[HSE06] Nb-Au compound NbAu2 in P6/mmm, +1% biaxial strain in the (0001) plane: DOS near EF (about ±0.2 eV) = 0.206 states/eV per atom
[PET-OMat-S (machine-learned potential)] lanthanum chromium carbide (LaCrC2) in Amm2 (remark: without LO-TO splitting): top zone-centre optical mode = 959 cm^-1
[r2SCAN] Co5Pd2Ni5 in C2/m, -3% biaxial strain in the (010) plane: mean atomic volume = 11.1 Å^3/atom
[r2SCAN] Cr-Ni compound CrNi3 in Pmmm (remark: doubtful): mean atomic volume = 11.0 Å^3/atom
[PBEsol+DMFT] sodium praseodymium ruthenium hydride (NaPrRuH6) in P42/mmc: largest screened d-shell local moment in the paramagnetic phase = 0.000 μB, instantaneous d-shell moment (maximum over sites) = 1.278 μB
[PBEsol+DMFT] Mn-Rh-Ni-Al compound MnRhNiAl in Pmmm: calculated band gap = 0.00 eV
[GAM] Hf-Ni-Ga compound HfNiGa2 in Cmcm: DOS near EF (about ±0.2 eV) = 0.452 states/eV per atom
[LAK] potassium ruthenium oxide (KRuO3) in Pm-3m: DOS near EF (about ±0.2 eV) = 0.806 states/eV per atom